Fe₂GeY₆ (space group No. 71) was studied in DFT (r2SCAN), where its shortest Fe–Fe bond length equals 2.16 Å, its Y–Fe nearest-neighbor distance equals 2.83 Å and its Y–Ge nearest-neighbor distance equals 3.06 Å. V2Ga (space group Cmcm) was studied in DFT (r2SCAN), where its shortest V–V bond length equals 2.54 Å and its V–Ga nearest-neighbor distance equals 2.64 Å. Within r2SCAN+U, Na2NiAlO4 (space group P2/m) is found to have an Al–O nearest-neighbor distance of 1.91 Å, a Ni–O nearest-neighbor distance of 1.92 Å and a Na–O nearest-neighbor distance of 2.28 Å. Within DFT (r2SCAN), Al₃GaGe₂W₃ (space group No. 5) is found to have a Ga–Al nearest-neighbor distance of 2.59 Å, a W–Ge nearest-neighbor distance of 2.61 Å and an Al–Ge nearest-neighbor distance of 2.62 Å. Within DFT (r2SCAN), MgCu3Zn9 (space group C2/m) is found to have a Cu–Zn nearest-neighbor distance of 2.46 Å and a Mg–Zn nearest-neighbor distance of 2.97 Å. Within DFT (r2SCAN), Nb₂O₇Ti (space group No. 1) is found to have a Ti–O nearest-neighbor distance of 1.74 Å and a Nb–O nearest-neighbor distance of 1.77 Å. Ag₂Cl₆HgK₂ (space group No. 12) was studied in r2SCAN+rVV10, where its Hg–Cl nearest-neighbor distance equals 2.44 Å, its Ag–Cl nearest-neighbor distance equals 2.59 Å and its K–Cl nearest-neighbor distance equals 3.05 Å. Within r2SCAN+rVV10, InTe₂Y₃ (space group No. 71) is found to have an Y–In nearest-neighbor distance of 3.04 Å and an Y–Te nearest-neighbor distance of 3.09 Å. C₂₄H₂₄F₆PS₁₆ (space group No. 2) was studied in r2SCAN+rVV10, where its C–H nearest-neighbor distance equals 1.09 Å, its shortest C–C bond length equals 1.36 Å, its P–F nearest-neighbor distance equals 1.62 Å and its C–S nearest-neighbor distance equals 1.74 Å. Within DFT (r2SCAN), Al₂InPd₈ (space group No. 12) is found to have a Pd–Al nearest-neighbor distance of 2.50 Å and a Pd–In nearest-neighbor distance of 2.64 Å. BrHgI (space group No. 36) was studied in r2SCAN+rVV10, where its Hg–Br nearest-neighbor distance equals 2.50 Å and its Hg–I nearest-neighbor distance equals 2.65 Å. Within DFT (r2SCAN), BeCs₂O₂ (space group No. 14) is found to have a Be–O nearest-neighbor distance of 1.50 Å and a Cs–O nearest-neighbor distance of 2.89 Å.